DFT results

## thallium actinium neptunium oxide (Tl₂AcNp₃O₁₂) (C2/m)
r²SCAN+U results
mean Bader basin volume (Tl): 32.4 Å³
mean Bader basin volume (Ac): 20.6 Å³
mean Bader basin volume (Np): 14.1 Å³
mean Bader basin volume (O): 15.5 Å³

## Zr-Co-Ru compound Zr₂CoRu (P4/mmm)
DFT (r2SCAN) results
mean Bader basin volume (Zr): 13.8 Å³
mean Bader basin volume (Co): 18.4 Å³
mean Bader basin volume (Ru): 21.9 Å³

## titanium tantalum zinc carbide (Ti₄Ta₂Zn₃C₃) (C2/c)
DFT (r2SCAN) results
mean Bader basin volume (Ti): 9.9 Å³
mean Bader basin volume (Ta): 14.8 Å³
mean Bader basin volume (Zn): 20.3 Å³
mean Bader basin volume (C): 12.2 Å³

## strontium aluminum hydride (SrAl₂H₈) (C2/m)
DFT (r2SCAN) results
mean Bader basin volume (Sr): 19.1 Å³
mean Bader basin volume (Al): 5.8 Å³
mean Bader basin volume (H): 12.5 Å³

## strontium gallium molybdenum oxide (Sr₂GaMoO₆) (P2₁/c)
r²SCAN+U results
mean Bader basin volume (Sr): 15.5 Å³
mean Bader basin volume (Ga): 6.7 Å³
mean Bader basin volume (Mo): 9.0 Å³
mean Bader basin volume (O): 12.4 Å³

## terbium tungsten boride (TbWB₄) (Pbam)
DFT (r2SCAN) results
mean Bader basin volume (Tb): 14.1 Å³
mean Bader basin volume (W): 13.7 Å³
mean Bader basin volume (B): 9.0 Å³

## gold tin silicide (Au₃Sn₂Si) (C2/c)
DFT (r2SCAN) results
mean Bader basin volume (Au): 26.2 Å³
mean Bader basin volume (Sn): 22.2 Å³
mean Bader basin volume (Si): 14.0 Å³

## lutetium nickel carbide (LuNiC₂) (Amm2)
DFT (r2SCAN) results
mean Bader basin volume (Lu): 12.7 Å³
mean Bader basin volume (Ni): 11.9 Å³
mean Bader basin volume (C): 10.5 Å³

## Ba-Cu-In compound BaCu₂In (P6₃/mmc)
DFT (r2SCAN) results
mean Bader basin volume (Ba): 31.4 Å³
mean Bader basin volume (Cu): 20.2 Å³
mean Bader basin volume (In): 28.7 Å³

## scandium ruthenium silicide (Sc₂RuSi₂) (P4/mbm)
DFT (r2SCAN) results
mean Bader basin volume (Sc): 10.8 Å³
mean Bader basin volume (Ru): 22.8 Å³
mean Bader basin volume (Si): 19.1 Å³

## CaIr2AlSi (P4/nmm)
DFT (r2SCAN) results
mean Bader basin volume (Ca): 12.5 Å³
mean Bader basin volume (Ir): 28.0 Å³
mean Bader basin volume (Al): 6.7 Å³
mean Bader basin volume (Si): 10.7 Å³

## Ca-Au-Bi compound CaAu₄Bi (F4̄3m)
DFT (r2SCAN) results
mean Bader basin volume (Ca): 13.7 Å³
mean Bader basin volume (Au): 21.6 Å³
mean Bader basin volume (Bi): 27.4 Å³

## yttrium iridium boride (Y₂Ir₉B₆) (P6/mmm)
DFT (r2SCAN) results
mean Bader basin volume (Y): 14.6 Å³
mean Bader basin volume (Ir): 18.5 Å³
mean Bader basin volume (B): 6.5 Å³

## Sr2Pd4GaSb3 (P-4m2)
DFT (r2SCAN) results
mean Bader basin volume (Sr): 19.2 Å³
mean Bader basin volume (Pd): 22.5 Å³
mean Bader basin volume (Ga): 18.6 Å³
mean Bader basin volume (Sb): 25.8 Å³

## Ni5AlP (P4/mmm)
DFT (r2SCAN) results
mean Bader basin volume (Ni): 12.2 Å³
mean Bader basin volume (Al): 5.2 Å³
mean Bader basin volume (P): 12.4 Å³

## Tl2(SH)Cl (P21/m)
r²SCAN+rVV10 results
mean Bader basin volume (Tl): 29.4 Å³
mean Bader basin volume (H): 6.0 Å³
mean Bader basin volume (S): 27.9 Å³
mean Bader basin volume (Cl): 30.9 Å³